[r2SCAN] O interstitial in amorphous In-Ga-Zn-O (In:Ga:Zn = 5:1:3), at a site where it rests at charge 0 as a peroxide ion, with O bonded to In at 2.15 Å, In at 2.15 Å, Ga at 2.33 Å, and O bonded to Ga at 1.91 Å, In at 2.51 Å (remark: a learned potential made the glass; not checked against measurements, and a related check on crystals missed; a single hole may be bound too weakly; one site in one model): (-/0) CTL below the CBM = 0.43 eV, (2-/-) CTL below the CBM = 0.74 eV, (-/0) CTL above the VBM = 0.75 eV, (2-/-) CTL above the VBM = 0.45 eV
[HSE06 (relaxed in HSE06)] H_i in amorphous Ga2O3, simulation cell of 180 atoms, sample ID 2 (remark: a learned potential made the glass; not checked against measurements; the RPA puts such levels lower in energy): (+1/-1) CTL below the CBM (minimum-energy site for each charge, hydridic H only at -1) = 0.13 eV, depth of the thermodynamic transition level ε(+1/-1) below the CBM, using the most stable site for each charge = 0.13 eV